SrAgAs in P63/mmc | DFT-r2SCAN | bulk modulus B 55 GPa